Compound, Case, Method, Remark, Result
O + O system (two neutral atoms in free space), "pair energy minus the sum of the isolated-atom energies, lowest state found", scalar-relativistic Hartree-Fock, not checked against measurements, interaction energy (0.3 Å apart) 689.4 eV; interaction energy (0.35 Å apart) 481.7 eV; interaction energy (0.4 Å apart) 336.5 eV; interaction energy (0.45 Å apart) 235.1 eV; interaction energy (0.5 Å apart) 164.7 eV; interaction energy (0.6 Å apart) 81.53 eV
interstitial H atom in the vicinity of the a-Al2O3/a-In3GaZn2O8 interface, "d = 3.2 Å from interface 1 into a-Al2O3, bonding: 1 O (q = +1), 3 Al (q = -1)", TASK, one site in one model; the same calculation in HSE06 missed its lab check, effective correlation energy U (charge 0) -3.31 eV
gas-phase dissociation nOctSH → CH3CH2CH2CH2CH2CH2CH2CHSH + H, parent molecule: 1-octanethiol, CCSD(T)//ωB97X-D3(BJ), not checked against measurements, bond dissociation energy at 0 K 3.97 eV
hydroxylated m-HfO2(-111) (2.3 terminal and 2.3 bridging OH nm⁻²) after exchange of 1.5 OH nm⁻² for Cl, "reaction OH(surface) + 1/2 Cl2(g) → Cl(surface) + 1/2 O2(g) + 1/2 H2(g), surface unit cell of 1.31 nm²", HSE06//r2SCAN+rVV10, not checked against measurements, mean reaction energy (from zero up to this coverage) 1.16 eV